DFT results

## Zr3WN4 [P-6m2]
PBEsol results
density of states within about 0.2 eV of the Fermi level: 0.411 states/eV per atom

## InBi2FeO6 [R3]
PBE results
computed band gap: 1.06 eV